Calculated properties

r2SCAN predicts that La6O8(O2) (Cm) has an atomic volume of 16 Å³ per atom.
HSE06+D3 gives HfBrCl (No. 160) a heat of formation of -1.5 eV/atom.
VASP (PBE+U) predicts that Ga24In12N36:Be (30 nm thick) has a defect energy level relative to the valence band maximum of 0.6493 eV, an electron-capture barrier energy of 0.430 eV, a log₁₀ of the SRH-limited carrier lifetime of -6.53 s and a log₁₀ of the internal quantum efficiency at a current density of 10 A/cm² of 1.83 %.
r2SCAN+rVV10 gives W2Ba5O11 (No. 71) a total magnetic moment per atom of 0.0 μ_B/atom.